Computed values

## Al2O3(0001) (α phase, clean surface), ordered monolayer of the carboxylic acid C7HF5O2 (R-COOH → RCOO* + H*, R = pentafluorophenyl, H* on a surface anion), 2.04 molecules per nm², 2 per cell
rev-vdW-DF2 results
remark: this kind of calculation missed its lab check; such changes were mostly too negative; a surface atom has sunk, which raises the work function, and another form may be as low
Φ_coated − Φ_uncoated (step in E_vac at zero band bending): 0.19 eV

## adsorbate-free Mo(110) surface, ordered monolayer of the carboxylic acid C12H22O2 (R-COOH → RCOO* + ½ H2, R = undec-10-enyl), 4.09 molecules per nm², 2 per cell
r²SCAN+rVV10 on rev-vdW-DF2 geometries results
remark: this kind of calculation missed its lab check; such changes were mostly too negative; a carboxylate has bent over, and binds through its carbon too
overlayer-induced change in work function ΔW: -0.56 eV

## bare hexagonal La2O3(0001), ordered monolayer of the alcohol C10H5F17O (R-OH → RO* + H*, R = 1H,1H,2H,2H-perfluorodecyl, H* on a surface anion), 3.74 molecules per nm², 2 per cell
r²SCAN+rVV10 on rev-vdW-DF2 geometries results
remark: this kind of calculation missed its lab check; such changes were mostly too negative; includes a rearrangement of the surface
Φ_coated − Φ_uncoated (step in E_vac at zero band bending): 0.68 eV

## bare anatase TiO2(101) slab, ordered monolayer of C6H6O (R-OH → RO* + H*, R = phenyl, H* on a surface anion), 2.58 molecules per nm², 1 per cell
BEEF-vdW on rev-vdW-DF2 geometries results
remark: this kind of calculation missed its lab check; such changes were mostly too negative
Φ_coated − Φ_uncoated (step in E_vac at zero band bending): -0.91 eV

## bare RuAl(110), ordered monolayer of the carboxylic acid C9H18O2 (R-COOH → RCOO* + ½ H2, R = octyl), 3.99 molecules per nm², 1 per cell
r²SCAN+rVV10 on rev-vdW-DF2 geometries results
remark: this kind of calculation missed its lab check; r2SCAN+rVV10's magnetism here may be an artefact; such changes were mostly too negative
overlayer-induced change in work function ΔW: -1.51 eV

## bare Cu(111), ordered monolayer of the carboxylic acid C8H8O2 (R-COOH → RCOO* + ½ H2, R = benzyl), 3.64 molecules per nm², 1 per cell
BEEF-vdW on rev-vdW-DF2 geometries results
remark: this kind of calculation missed its lab check; such changes were mostly too negative
overlayer-induced change in work function ΔW: -0.49 eV

## adsorbate-free Rh(111) surface, ordered monolayer of the alcohol C10H5F17O (R-OH → RO* + ½ H2, R = 1H,1H,2H,2H-perfluorodecyl), 3.22 molecules per nm², 2 per cell
optB88-vdW on rev-vdW-DF2 geometries results
remark: this kind of calculation missed its lab check; such changes were mostly too negative; noisy by about 0.05 eV
overlayer-induced change in work function ΔW: -0.06 eV

## adsorbate-free Pt(111) surface, ordered monolayer of the sulfonic acid C6H6O3S (R-SO3H → RSO3* + ½ H2, R = phenyl), 3.75 molecules per nm², 1 per cell
rev-vdW-DF2 results
remark: this kind of calculation missed its lab check; such changes were mostly too negative; includes a rearrangement of the surface
overlayer-induced change in work function ΔW: -2.74 eV

## adsorbate-free Au(111) surface, ordered monolayer of the phosphonic acid C6H2F5O3P (R-PO(OH)2 → RPO3H* + ½ H2, R = pentafluorophenyl), 2.75 molecules per nm², 1 per cell
rev-vdW-DF2 results
remark: this kind of calculation missed its lab check; such changes were mostly too negative; without the herringbone reconstruction
overlayer-induced change in work function ΔW: 0.56 eV

## bare Re(0001), ordered monolayer of the carboxylic acid C7H6O2 (R-COOH → RCOO* + ½ H2, R = phenyl), 3.81 molecules per nm², 2 per cell
rev-vdW-DF2 results
remark: this kind of calculation missed its lab check; such changes were mostly too negative; a ring has leant over, and binds through its carbons
overlayer-induced change in work function ΔW: -1.51 eV

## unfunctionalized GaN(10-10), ordered monolayer of the sulfonic acid C12H26O3S (R-SO3H → RSO3* + H*, R = dodecyl, H* on a surface anion), 3.04 molecules per nm², 1 per cell
BEEF-vdW on rev-vdW-DF2 geometries results
remark: this kind of calculation missed its lab check; such changes were mostly too negative
Φ_coated − Φ_uncoated (step in E_vac at zero band bending): -0.29 eV

## bare MgO(100), ordered monolayer of the thiol C18H38S (R-SH → RS* + H*, R = octadecyl, H* on a surface anion), 3.25 molecules per nm², 2 per cell
BEEF-vdW on rev-vdW-DF2 geometries results
remark: this kind of calculation missed its lab check; such changes were mostly too negative; protons moved, so the layer isn't quite the equation's product
Φ_coated − Φ_uncoated (step in E_vac at zero band bending): 0.63 eV